Computed values

Q: What does a mean-field microkinetic model on optB88-vdW//rev-vdW-DF2 (worse than guessing on published processes) give for Ir thermal ALD on Ir(211) with Ir(CH2CHCH2)3 as the precursor and O2 as the co-reactant (doses: 10 Pa for 2 s then 100 Pa for 10 s, with 5 s purges) (remark: this model missed its lab check; every site acts as a step edge in the model; the precursor already loosens a ligand as it lands; the model has no sink for the precursor's carbon, so any that stays limits growth; crowding rests on a rough rule; no growth of Ir, with solid C favoured; that may be false, as this functional puts deposition too far uphill; not yet steady; a gap in growth may be false, as a full layer can jam in the model)?
A: The net Ir growth per cycle (100 °C) is 0.028 atoms/nm².